First-principles data

A missing hafnium atom (V_{Hf}) in o-hafnium(IV) oxide (Pca2₁) (total magnetic moment 1 μB for q = -3 and 0 μB for q = -4, metastable configuration at q = -4) was studied in HSE06 (remark: one charge is never the lowest (negative U); the carrier changes its orbital on the way; from an extrapolated curve; such barriers missed their lab check, and real ones can be far lower), where its E_b,p (classical, CC diagram, q = -4 before capture) equals 0.03 eV.